DFT results

* an O vacancy near the interface of amorphous Al2O3 on bixbyite In2O3(001), 2.4 Å into the bixbyite In2O3 from interface 1, total charge +2, reaction: H in the O vacancy + H on a nearby anion → the vacancy + H2: HISS + transition-state theory with a kT/h prefactor (remark: one path at one site in one model; the reactants have a lower arrangement; not checked against measurements) log10 of the zero-point-corrected forward rate per second (at 125 °C) 3.6, log10 of the zero-point-corrected forward rate per second (at 400 °C) 7.7
* gaseous Co(MeCp)(CO)2, name: dicarbonyl(methylcyclopentadienyl)cobalt: PBE0-D3(BJ)//ωB97X-D3(BJ) (remark: the double hybrid and the other functionals disagree) vertical ionization energy 7.28 eV, adiabatic ionization energy 6.87 eV
* non-crystalline SiO2 with fluorine at an areal density of 4.1 atoms/nm², band of the antisymmetric Si-F stretch of F bonded to Si (one mode per cell), 1.5 nm² supercell: r2SCAN+rVV10 (remark: one small patch, and a learned potential made the glass) mean length of the stretching bonds 1.565 Å, Cartesian force constant between the bond's two atoms (along the bond) 34.5 eV/Å², share of the named motion in the band 76 %
* zinc-blende ZnSe (F-43m), interstitial C: r2SCAN with HSE06 band edges (remark: a lower state may be missing) zero phonon line (electron capture at charge +1) 1.48 eV, relaxation energy (electron capture at charge +1) 0.48 eV, mean phonon energy (electron capture at charge +1) 39 meV, classical barrier to nonradiative capture (electron capture at charge +1) 0.52 eV, emission width at 300 K (electron capture at charge +1) 0.40 eV
* gas-phase reaction AlMe2(NHEt) → AlMe2 + NHEt: ωB97M-V//PBE0-D3(BJ) (remark: not checked against measurements) bond dissociation enthalpy at 298 K 432.7 kJ/mol, Gibbs energy of reaction at 298 K and 1 bar 382 kJ/mol, Gibbs energy of reaction at 500 K and 1 bar 346 kJ/mol, Gibbs energy of reaction at 700 K and 1 bar 310 kJ/mol
* zinc-blende GeSi (F-43m), Ga on Ge's site: r²SCAN Bader charge of the Ga atom (defect charge -1) 0.18 e
* AlN (wurtzite), Y content 33.3% of cation sites, (0001) film, ε_xx = ε_yy = -2%, single SQS cell (Al32Y16N48), single ferroelectric domain: GGA-PBEsol (remark: not checked against measurements) piezoelectric constant e33 1.72 C/m², piezoelectric constant e31 -0.90 C/m², piezoelectric constant e15 -0.63 C/m², piezoelectric constant e31,f of a clamped film -1.82 C/m²
* a-Si3N4 with an areal density of 4.3 per nm² for NH2 and 4.3 per nm² for NH, reaction N-H* + HfCp(NMe2)3 → N-Hf(C5H5)(NMe2)2* + HNMe2 (HfCp(NMe2)3 = (cyclopentadienyl)tris(dimethylamido)hafnium) at a full inhibitor layer of butanal (bound by butanal → C4H8O*; 0.9 per nm²), 1.16 nm² surface unit cell: optB88-vdW//r2SCAN+rVV10 (remark: not checked against measurements; its edge-sharing tetrahedra may be unusually reactive; one patch of a glass that a learned potential made; the slab has a lower form) transition-state energy (relative to the separated reactants) -0.60 eV, activation barrier (from the adsorbed state) 0.79 eV, shift of the transition-state energy by the inhibitor (inhibited less uninhibited surface, each at its best site) 0.01 eV, reaction energy (from the separated reactants to the adsorbed products) -1.11 eV, reaction energy (from the separated reactants to the separated products) -0.86 eV
* 4H-SiC(0001) slab with one OH adsorbed on every first-layer Si atom, band of the Si-C stretch of CH3 bonded to Si (mixed with the rock of CH3 bonded to Si; 2 modes per cell) at the reacting site after the step O-H* + SiMe3(NMe2) → O-SiMe3* + HNMe2, 1.0 nm² supercell: rev-vdW-DF2 (remark: an idealized termination; the product may have lower forms) harmonic wavenumber (intensity-weighted mean) 658 cm-1
* HfO2 (polar orthorhombic Pca2₁) doped with La on 6.25% of the cation sublattice and charge-balanced by vacancies on 1.56% of O sites, (111) film, +2% biaxial strain, Hf30La2O63 SQS cell, single domain, axis 1 = long axis, axis 3 ∥ P (fluorite reference): LDA (remark: not checked against measurements) piezoelectric constant d33,f of a clamped film (along its normal) -0.60 pm/V
* AlMe3 adsorbed on bare Si(111), with adatoms and rest atoms (2×2), not dissociated, surface concentration 0.65E14 cm-2: rev-vdW-DF2//r2SCAN+rVV10 (remark: the same calculation in r2SCAN+rVV10 missed its lab check; at best metastable, as a reacted form is lower in r2SCAN+rVV10) adsorption energy (against half a free Al2Me6 molecule) -0.62 eV
* W_3 cluster on a 1T-SnS2 monolayer, lowest-energy configuration found, surface reaction allowed: rev-vdW-DF2 (remark: the same calculation in r2SCAN+rVV10 missed its lab check; it reacts with the surface, and a lower structure may well be missing) binding energy per atom against isolated adatoms (positive if bound) 0.72 eV, energy per atom relative to the bulk metal 0.61 eV, binding energy per atom against free atoms (positive if bound) 8.12 eV
* (111) surface of TiN with a full oxygen overlayer where the next nitrogen layer would lie and hydrogen on every third oxygen atom, Al atom (in C5H14AlO; bonded to O and 2 C, and to O of the surface) of reacted AlMe2(OiPr) (turned into C5H14AlO (with H from the slab, on O)), surface concentration Γ = 1.08 nm⁻²: PBEsol ΔSCF on r2SCAN+rVV10 geometries (remark: not checked against measurements; an idealized termination; other products may be lower; the hole is probably overscreened in this small cell) core-level Al 2p3/2 binding-energy shift (relative to Al bonded to O and 2 C in gaseous AlMe2(OiPr), after adding the adsorbate-free surface's work function) -1.91 eV
* carbon dangling bond back-bonded to three silicon atoms near the interface of Al2O3 with the (0001) face of 4H-SiC, 1.0 Å into the 4H-SiC from interface 2, the C face, (000-1), of 4H-SiC against Al2O3, total charge 0, reaction: among the atoms of C• + H2, a step that breaks C-H and Al-H and forms C-H, Al-H and Al-H: LC-ωPBE (remark: one path at one site in one model; the dangling bond's spin starts on another atom; an end point may not be fully relaxed; the same calculation in HSE06 missed its lab check) energy of the final state relative to the neutral dangling bond alone and H2 in the gas 0.88 eV, reaction energy from separated reactants to separated products 0.21 eV
* Si3N4 on Si(001), N atom (bonded to 2 Si at 1.63 to 1.65 Å with an angle of 127°; 0.0 Å from the defect's centre; 0.3 Å into the amorphous Si3N4 from the interface) at an N dangling bond (backed by two Si) (charge -1; 0.3 Å into the amorphous Si3N4 from the interface) in a stack: HSE06 ΔSCF (remark: atoms' shifts narrowly missed their lab check; one small model of the interface) core-level N 1s binding-energy shift (relative to the same atom without the defect) -2.95 eV
* a bilayer of α-In2Se3-type In2S3 (fourfold side up) on α-In2Se3-type In2S3 (fourfold side down) in AbBcA AcBbA stacking, sites lettered from the bottom, anions in capitals: HSE06-D3(BJ) on r2SCAN+rVV10 geometries (remark: not checked against measurements; a layer's own planes slip at some shifts, so it may keep its form only by symmetry; sensitive to the layer spacing, which this method didn't relax) energy relative to AbBcA BaCcB stacking 140.13 meV per unit cell